First-principles data

Formula  System  Theory  Remark  E_ads per F atom vs. gas-phase HF − ½ H₂, negative when exothermic [eV]
layer of atomic fluorine on the (111) surface of copper  5.9 F atoms/nm²  r²SCAN+rVV10 on rescaled rev-vdW-DF2 geometries  the same calculation in rev-vdW-DF2 missed its lab check on pure metals  -0.47